Simulation summary

* GaBeSiN₃ (Pna2₁, no. 33): a calculation of effective masses (r2SCAN on HSE06's structure, without spin-orbit coupling) electron effective mass for density of states calculations 0.39 m0, hole DOS mass 3.17 m0, direction-averaged hole mass 2.14 m0, closest approach in energy of the next band to the lowest conduction band in the vicinity of the CBM 0.72 eV, electron effective mass in the lightest direction 0.38 m0, largest principal value of the conduction-band effective mass tensor 0.43 m0
* HfZnN₂ (P3m1, no. 156): a calculation of effective masses (r2SCAN on HSE06's structure, without spin-orbit coupling) electron effective mass for density of states calculations 6.41 m0, hole DOS mass 1.20 m0, direction-averaged hole mass 0.58 m0, closest approach in energy of the next band to the lowest conduction band in the vicinity of the CBM 1.69 eV, electron effective mass in the lightest direction 0.75 m0, largest principal value of the conduction-band effective mass tensor 3.39 m0
* Pb₃O₄ (P4₂/mbc, no. 135): a calculation of effective masses (r2SCAN on HSE06's structure, without spin-orbit coupling) electron effective mass for density of states calculations 0.40 m0, hole DOS mass 3.36 m0, direction-averaged hole mass 1.80 m0, closest approach in energy of the next band to the lowest conduction band in the vicinity of the CBM 0.97 eV, electron effective mass in the lightest direction 0.40 m0, largest principal value of the conduction-band effective mass tensor 0.44 m0
* Mo₃Cd₃Sr₄Ba₂O₁₈ (P3̄, no. 147): r2SCAN+rVV10 electron effective mass for density of states calculations 6.29 m0, hole DOS mass 5.34 m0, closest approach in energy of the next band to the lowest conduction band in the vicinity of the CBM 0.01 eV, electron effective mass in the lightest direction 3.34 m0, largest principal value of the conduction-band effective mass tensor 4.21 m0, splitting between the spin-up and spin-down conduction band minima 0.00 eV
* NbAgK₂S₄ (Fddd, no. 70): r2SCAN+rVV10 electron effective mass for density of states calculations 4.30 m0, hole DOS mass 2.60 m0, closest approach in energy of the next band to the lowest conduction band in the vicinity of the CBM 0.00 eV, electron effective mass in the lightest direction 1.90 m0, largest principal value of the conduction-band effective mass tensor 3.37 m0, splitting between the spin-up and spin-down conduction band minima 0.00 eV
* ScNi₂Sr₂O₄Cl₂F (Cmcm, no. 63): r2SCAN+rVV10 electron effective mass for density of states calculations 3.19 m0, hole DOS mass 5.64 m0, closest approach in energy of the next band to the lowest conduction band in the vicinity of the CBM 0.06 eV, electron effective mass in the lightest direction 2.17 m0, splitting between the spin-up and spin-down conduction band minima 0.00 eV, vertical energy gap from the conduction band edge to the next band up 0.09 eV
* scheelite-type BiAsO₄: a calculation of effective masses (r2SCAN on HSE06's structure, without spin-orbit coupling) electron effective mass for density of states calculations 1.58 m0, hole DOS mass 3.01 m0, direction-averaged hole mass 1.27 m0, closest approach in energy of the next band to the lowest conduction band in the vicinity of the CBM 1.00 eV, electron effective mass in the lightest direction 0.55 m0, largest principal value of the conduction-band effective mass tensor 0.70 m0
* ZnMg₃S₄ (Pmn2₁, no. 31): r2SCAN meta-GGA electron effective mass for density of states calculations 0.27 m0, hole DOS mass 2.02 m0, closest approach in energy of the next band to the lowest conduction band in the vicinity of the CBM 0.88 eV, electron effective mass in the lightest direction 0.26 m0, largest principal value of the conduction-band effective mass tensor 0.29 m0, splitting between the spin-up and spin-down conduction band minima 0.00 eV
* HgF₂ (P4₂/mnm, no. 136): r2SCAN+rVV10 electron effective mass for density of states calculations 0.59 m0, hole DOS mass 8.91 m0, closest approach in energy of the next band to the lowest conduction band in the vicinity of the CBM 4.38 eV, electron effective mass in the lightest direction 0.47 m0, largest principal value of the conduction-band effective mass tensor 0.89 m0, splitting between the spin-up and spin-down conduction band minima 0.00 eV
* Al₄Ge₃O₁₂ (P2₁2₁2, no. 18): r2SCAN, without spin-orbit coupling, at 300 K electron effective mass for density of states calculations 0.41 m0, hole DOS mass 6.98 m0
* SnAg₂F₆ (P3̄1m, no. 162): r2SCAN+rVV10 electron effective mass for density of states calculations 0.47 m0, hole DOS mass 13.27 m0, electron effective mass in the lightest direction 0.47 m0, largest principal value of the conduction-band effective mass tensor 0.48 m0, splitting between the spin-up and spin-down conduction band minima 0.00 eV, minimum splitting between the top two valence bands near the VBM 0.00 eV
* Al₃AgAsPS₂ (Pmc2₁, no. 26): r2SCAN, without spin-orbit coupling, at 300 K electron effective mass for density of states calculations 1.20 m0, hole DOS mass 1.78 m0
* Mg₁₀ZnO₁₁HF (R3̄m, no. 166): r2SCAN+rVV10 electron effective mass for density of states calculations 0.45 m0, hole DOS mass 2.46 m0, closest approach in energy of the next band to the lowest conduction band in the vicinity of the CBM 1.16 eV, electron effective mass in the lightest direction 0.40 m0, splitting between the spin-up and spin-down conduction band minima 0.00 eV, vertical energy gap from the conduction band edge to the next band up 1.17 eV
* Ga₂SrSeS₃ (Fddd, no. 70): r2SCAN, at 300 K electron effective mass for density of states calculations 0.95 m0, hole DOS mass 2.02 m0
* ZnGeN₂ (P3m1, no. 156): a calculation of effective masses (r2SCAN on HSE06's structure, without spin-orbit coupling) electron effective mass for density of states calculations 0.17 m0, hole DOS mass 3.76 m0, direction-averaged hole mass 0.73 m0, closest approach in energy of the next band to the lowest conduction band in the vicinity of the CBM 3.73 eV, electron effective mass in the lightest direction 0.18 m0, largest principal value of the conduction-band effective mass tensor 0.18 m0
* AlSrSbO (P6₃mc, no. 186): r2SCAN+rVV10, at 300 K electron effective mass for density of states calculations 1.01 m0, hole DOS mass 1.42 m0